{"formula": "CaAg2", "sg": "Imma", "case": "+3% biaxial strain in the (010) plane", "xc": "HISS", "calculated band gap [eV]": 0.00}
{"formula": "sodium iron oxide (Na₂FeO₂)", "sg": "P-3m1, no. 164", "xc": "PBEsol+SOC", "remark": "not the ground state", "calculated band gap [eV]": 0.00}
{"formula": "GaInP2", "sg": "C2/m", "xc": "GW (G0W0 from r2SCAN)", "calculated band gap [eV]": 1.12, "observed": "Ga0.5In0.5P (alloy, F-43m): band gap = 1.9 eV (298 K, direct, disordered, lattice-matched to GaAs, spectroscopic ellipsometry)"}
{"formula": "Hf₂ZrS₂Se₄", "sg": "P3m1, no. 156", "xc": "vdW-DF-cx", "calculated band gap [eV]": 0.45}